Calculations on BaSc2Te4 [Cccm] (cell parameters taken from BaIn2Te4) with HSE yield a calculated band gap of 2.35 eV.
With r2SCAN0, we obtain for HfO8TiZr2 [C222] (cell parameters taken from Zr2TiGeO8) a calculated band gap of 5.91 eV.
Calculations on HgP2Rb4 [R-3m] with HSE yield a calculated band gap of 1.34 eV.
Calculations on Mo2Rh [I4/mmm] with r2SCAN+SOC yield a calculated band gap of 0.00 eV.
Calculations on Ba3Si5 [P-62m] with HSE yield a calculated band gap of 0.00 eV.
With r2SCANh, we obtain for BaMgRb2Sb2 [P-4m2] a calculated band gap of 1.35 eV.
Calculations on Zr3Ti3SiAs2 [P-62m] with LDA yield a calculated band gap of 0.00 eV.
With HSE, we obtain for LiTaRuGe [F-43m] (on the lattice of LiTaRuSi) a calculated band gap of 1.27 eV.
With GGA-PBEsol, we obtain for GeS6TiZr [P3m1] (remark: doubtful: the gap is so narrow that the bands may be crossed or inverted) a calculated band gap of 0.06 eV.
Calculations on CrFeMn2Ti2 [C2/m] with r²SCAN (remark: doubtful) yield a calculated band gap of 0.00 eV.
With GGA-PBEsol, we obtain for Ag3In3TeSe5 [Cm] a calculated band gap of 0.00 eV.
With LAK, we obtain for F6MgRb2Zn [Fm-3m] a calculated band gap of 6.65 eV.